First-principles data

When the gas-phase dissociative ionization e⁻ + CF3OH → CF2OH + F⁺ + 2 e⁻ (parent molecule: trifluoromethanol) is calculated with PBE0-D3(BJ)//ωB97X-D3(BJ), the thermochemical threshold E$_{th}$(0 K) is 22.73 eV.
We ran PBE0-D3(BJ)//ωB97X-D3(BJ) on the gas-phase dissociative electron attachment e⁻ + TiF2(OH)2 → TiF(OH)2 + F⁻ (remark: not checked against measurements) and found that its thermochemical threshold E$_{th}$(0 K) is 2.42 eV.
When the gas-phase dissociative electron attachment e⁻ + GeH3(SiMe3) → GeH2(SiMe3) + H⁻ is calculated with B2GP-PLYP-D3(BJ)//ωB97X-D3(BJ) (remark: not checked against measurements), the thermochemical threshold E$_{th}$(0 K) is 2.86 eV.
We ran r2SCAN-D4//ωB97X-D3(BJ) on the gas-phase dissociative electron attachment e⁻ + Nb(OMe) → Nb + OCH3⁻ (remark: not checked against measurements) and found that its thermochemical threshold E$_{th}$(0 K) is 2.69 eV.
We ran r2SCAN-D4//ωB97X-D3(BJ) on dissociative electron attachment to gas-phase PH$_2$(NH$_2$) yielding H⁻ and PH(NH$_2$) (remark: not checked against measurements; a structure keeps a stray imaginary mode) and found that its thermochemical threshold E$_{th}$(0 K) is 2.34 eV.
When dissociative electron ionisation of an isolated AlH$_2$I molecule giving neutral AlH$_2$, I⁺ and 2 outgoing electrons is calculated with ωB97M-V//ωB97X-D3(BJ) (remark: not checked against measurements), the thermochemical threshold E$_{th}$(0 K) is 13.93 eV.
When the neutral H loss channel in DEA to gaseous BH(NH$_3$) leaving B(NH$_3$)⁻ as a loosely bound complex is calculated with r2SCAN-D4//ωB97X-D3(BJ) (remark: not checked against measurements; a ground state's spin is unsure), the thermochemical threshold E$_{th}$(0 K) is 0.13 eV.
We ran B2GP-PLYP-D3(BJ)//ωB97X-D3(BJ) on the gas-phase dissociative ionization e⁻ + Ru(CO)4(CNMe) → Ru(CO)4 + CNMe⁺ + 2 e⁻ (CNMe: methyl isocyanide) (remark: not checked against measurements) and found that its thermochemical threshold E$_{th}$(0 K) is 13.03 eV.
We ran B2GP-PLYP-D3(BJ)//ωB97X-D3(BJ) on the gas-phase dissociative ionization e⁻ + W(CO)4(CNMe) → W(CO)3(CNMe) + CO⁺ + 2 e⁻ (CNMe: methyl isocyanide) (remark: not checked against measurements) and found that its thermochemical threshold E$_{th}$(0 K) is 16.03 eV.
When the gas-phase ion-pair formation e⁻ + IrCp(NH3) → Ir(NH3)⁺ + Cp⁻ + e⁻ is calculated with r2SCAN-D4//ωB97X-D3(BJ) (remark: not checked against measurements), the thermochemical threshold E$_{th}$(0 K) is 8.86 eV.
When the gas-phase dissociative electron attachment e⁻ + SiMe2(OEt)2 → SiMe(OEt)2⁻ + CH3 is calculated with PBE0-D3(BJ)//ωB97X-D3(BJ) (remark: not checked against measurements), the thermochemical threshold E$_{th}$(0 K) is 2.87 eV.
We ran B2GP-PLYP-D3(BJ)//ωB97X-D3(BJ) on the gas-phase dissociative ionization e⁻ + GeMe3(NH2) → GeMe3⁺ + NH2 + 2 e⁻ (remark: not checked against measurements) and found that its thermochemical threshold E$_{th}$(0 K) is 10.03 eV.
When the gas-phase dissociative electron attachment e⁻ + SnMe2(NH2) → SnMe(NH2) + CH3⁻ is calculated with r2SCAN-D4//ωB97X-D3(BJ) (remark: not checked against measurements), the thermochemical threshold E$_{th}$(0 K) is 1.31 eV.
When the gas-phase dissociative ionization e⁻ + Si(iPr)Cl3 → Si(iPr)Cl2 + Cl⁺ + 2 e⁻ is calculated with ωB97M-V//ωB97X-D3(BJ) (remark: not checked against measurements), the thermochemical threshold E$_{th}$(0 K) is 17.87 eV.
We ran B2GP-PLYP-D3(BJ)//ωB97X-D3(BJ) on the CH$_2$⁺ + CH$_2$⁻ channel in electron-impact dissociation of gas-phase C$_2$H$_4$ (parent molecule: ethylene) (remark: not checked against measurements) and found that its thermochemical threshold E$_{th}$(0 K) is 17.03 eV.
We ran PBE0-D3(BJ)//ωB97X-D3(BJ) on the gas-phase dissociative ionization e⁻ + MoO2EtCl → MoO2Cl + C2H5⁺ + 2 e⁻ (remark: not checked against measurements) and found that its thermochemical threshold E$_{th}$(0 K) is 10.98 eV.
When the gas-phase ion-pair formation e⁻ + Ga(CH2Ph)Cl2 → GaCl2⁻ + CH2Ph⁺ + e⁻ is calculated with ωB97M-V//ωB97X-D3(BJ) (remark: not checked against measurements), the thermochemical threshold E$_{th}$(0 K) is 6.71 eV.
When the gas-phase electron-impact dissociative ionization TaF$_4$(NH$_2$) + e⁻ → NH$_2$⁺ + TaF$_4$ + 2e⁻ is calculated with ωB97M-V//ωB97X-D3(BJ) (remark: not checked against measurements), the thermochemical threshold E$_{th}$(0 K) is 15.32 eV.
We ran ωB97M-V//ωB97X-D3(BJ) on e + Ru(CO)$_2$(PH$_3$) → PH$_3$ + Ru(CO)$_2$+ + 2e (dissociative ionization, gas phase) (remark: not checked against measurements; unsure, as CCSD(T) disagrees) and found that its thermochemical threshold E$_{th}$(0 K) is 8.55 eV.
We ran PBE0-D3(BJ)//ωB97X-D3(BJ) on the gas-phase dissociative ionization e⁻ + As(SH) → As + SH⁺ + 2 e⁻ (remark: not checked against measurements) and found that its thermochemical threshold E$_{th}$(0 K) is 12.94 eV.
When the gas-phase dissociative electron attachment e⁻ + SOI2 → SOI + I⁻ is calculated with r2SCAN-D4//ωB97X-D3(BJ) (remark: not checked against measurements), the thermochemical threshold E$_{th}$(0 K) is -1.89 eV.
When the gas-phase dissociative electron attachment e⁻ + LaCl2(OiPr) → LaCl2 + OiPr⁻ is calculated with ωB97M-V//ωB97X-D3(BJ) (remark: not checked against measurements), the thermochemical threshold E$_{th}$(0 K) is 3.39 eV.
When electron-impact ion-pair formation from gas-phase IrOI giving IrO⁺ and I⁻ is calculated with r2SCAN-D4//ωB97X-D3(BJ) (remark: not checked against measurements; a ground state's spin is unsure), the thermochemical threshold E$_{th}$(0 K) is 9.24 eV.
We ran r2SCAN-D4//ωB97X-D3(BJ) on the IrOF$_2$⁻ + F dissociation channel of electron attachment to an isolated IrOF$_3$ molecule (remark: not checked against measurements) and found that its thermochemical threshold E$_{th}$(0 K) is 0.40 eV.
When the gas-phase dissociative ionization e⁻ + SiMe3(CF3) → SiMe2(CF3)⁺ + CH3 + 2 e⁻ is calculated with PBE0-D3(BJ)//ωB97X-D3(BJ) (remark: not checked against measurements), the thermochemical threshold E$_{th}$(0 K) is 11.13 eV.
We ran r2SCAN-D4//ωB97X-D3(BJ) on dissociative electron ionisation of an isolated InFI$_2$ molecule giving neutral InI$_2$, F⁺ and 2 outgoing electrons (remark: not checked against measurements) and found that its thermochemical threshold E$_{th}$(0 K) is 21.92 eV.
We ran r2SCAN-D4//ωB97X-D3(BJ) on the fragmentation of gaseous Pt(OH) into Pt⁻ and OH upon electron attachment (remark: not checked against measurements) and found that its thermochemical threshold E$_{th}$(0 K) is 1.23 eV.
We ran ωB97M-V//ωB97X-D3(BJ) on the gas-phase DI channel e⁻ + NbFCl$_2$ → 2e⁻ + NbCl$_2$⁺ + F (remark: not checked against measurements) and found that its thermochemical threshold E$_{th}$(0 K) is 13.90 eV.
When the gas-phase electron-impact dissociative ionization Sr(O$_2$CH)$_2$ + e⁻ → O$_2$CH⁺ (rearranged) + Sr(O$_2$CH) + 2e⁻ is calculated with ωB97M-V//ωB97X-D3(BJ) (remark: not checked against measurements), the thermochemical threshold E$_{th}$(0 K) is 13.18 eV.
When dissociative electron capture by gaseous ReO$_2$(NH$_2$) to form the ReO$_2$⁻ anion and neutral NH$_2$ is calculated with CCSD(T)//ωB97X-D3(BJ) (remark: not checked against measurements; some of this molecule's thresholds have a large triples correction), the thermochemical threshold E$_{th}$(0 K) is 2.21 eV.
We ran r2SCAN-D4//ωB97X-D3(BJ) on the gas-phase dissociative electron attachment e⁻ + MoI → Mo + I⁻ (remark: not checked against measurements) and found that its thermochemical threshold E$_{th}$(0 K) is -0.46 eV.
When the reaction Rh(NH$_3$)(g) + e⁻ → Rh⁻(g) + NH$_3$⁺(g) + e⁻ is calculated with r2SCAN-D4//ωB97X-D3(BJ) (remark: not checked against measurements; an atom's spin-orbit lowering may be too small), the thermochemical threshold E$_{th}$(0 K) is 9.71 eV.